Computed values

When the (110) surface of Ba3Mg2 (space group P4/mmm) (9.1 Å film) is calculated with MS-PBEl, the E$_{vac}$ − E$_F$ is 2.3 eV. When the (11-20) surface of TiCo2P2 (space group P-3m1) (7.2 Å film) is calculated with GGA-PBEsol, the N(E) within ~0.2 eV of E$_F$ is 1.046 states/eV per atom.